DFT results

hexagonal calcium zinc oxysulfide (P6_3mc, No. 186)
functional: r2SCAN
strongest IR peak position: 364 cm-1
infrared intensity IIR of the strongest IR-active phonon: 707 km/mol
sum of IR intensities: 2010 km/mol
wavenumber of the highest-lying longitudinal polar phonon: 619 cm-1

monoclinic Sn3BrF5 (P2_1/c, No. 14)
functional: r2SCAN
strongest IR peak position: 310 cm-1
infrared intensity IIR of the strongest IR-active phonon: 544 km/mol
sum of IR intensities: 3794 km/mol
wavenumber of the highest-lying longitudinal polar phonon: 477 cm-1

monoclinic Ca2Ge3O8 (C2/m, No. 12)
functional: r2SCAN
strongest IR peak position: 379 cm-1
infrared intensity IIR of the strongest IR-active phonon: 2358 km/mol
sum of IR intensities: 8640 km/mol
wavenumber of the highest-lying longitudinal polar phonon: 748 cm-1

monoclinic silicon arsenide (C2/m, No. 12)
functional: r2SCAN+rVV10 and r2SCAN
strongest IR peak position: 370 cm-1
infrared intensity IIR of the strongest IR-active phonon: 80.8 km/mol
sum of IR intensities: 196 km/mol
wavenumber of the highest-lying longitudinal polar phonon: 509 cm-1